When V$_2$IrB$_2$ (No. 58) is calculated with DFT (r2SCAN), the reflectance (450 nm) is 54 %, the reflectance (550 nm) is 55 %, the reflectance (633 nm) is 56 % and the reflectance (650 nm) is 57 %.
When NbO (Pm-3m) is calculated with DFT (r2SCAN), the reflectance (450 nm) is 47 %, the reflectance (550 nm) is 59 %, the reflectance (633 nm) is 55 % and the reflectance (650 nm) is 56 %.
We ran DFT (r2SCAN) on Y$_5$RuAu$_2$ (No. 55) and found that its reflectance (450 nm) is 43 %, its reflectance (550 nm) is 47 %, its reflectance (633 nm) is 49 % and its reflectance (650 nm) is 50 %.
When Ti4CuZnN2 (P-6m2) is calculated with DFT (r2SCAN), the reflectance (450 nm) is 51 %, the reflectance (550 nm) is 47 %, the reflectance (633 nm) is 50 % and the reflectance (650 nm) is 50 %.
When BaAg2Bi2 (P21/m) is calculated with r²SCAN+rVV10, the reflectance (450 nm) is 47 %, the reflectance (550 nm) is 44 %, the reflectance (633 nm) is 42 % and the reflectance (650 nm) is 42 %.
We ran DFT (r2SCAN) on ordered Hf$_{0.8}$Ti$_{0.2}$Ru (No. 123) and found that its reflectance (450 nm) is 51 %, its reflectance (550 nm) is 53 %, its reflectance (633 nm) is 54 % and its reflectance (650 nm) is 54 %.
We ran DFT (r2SCAN) on HfCuGa$_2$ (No. 63) and found that its reflectance (450 nm) is 51 %, its reflectance (550 nm) is 48 %, its reflectance (633 nm) is 51 % and its reflectance (650 nm) is 52 %.
When La$_2$NiTe (No. 166) is calculated with r²SCAN+rVV10, the reflectance (450 nm) is 43 %, the reflectance (550 nm) is 40 %, the reflectance (633 nm) is 35 % and the reflectance (650 nm) is 32 %.